Hf2Se3S in Cm, sheet, 3 layers; PBE+D3(BJ); mean nearest-neighbour distance 2.605 Å; thickness between the outermost atoms 15.31 Å; average interlayer distance d 6.040 Å
AlTaN2O in Cc, #9, (010) face, 6.1-Å-thick slab; DFT-PBE; mean nearest-neighbour distance 1.796 Å; film thickness measured between the outermost atomic centers 4.633 Å; minimum nearest-neighbour distance 1.735 Å
YTlBr4 in Cmmm, #65, (010) face, 10.5-Å-thick slab; DFT-PBEsol; mean nearest-neighbour distance 2.848 Å; film thickness measured between the outermost atomic centers 9.427 Å; minimum nearest-neighbour distance 2.744 Å
Ge2SSe in Cm, (010) surface, 5.8 Å film; DFT-PBEsol; mean nearest-neighbour distance 2.403 Å; film thickness measured between the outermost atomic centers 3.790 Å; minimum nearest-neighbour distance 2.224 Å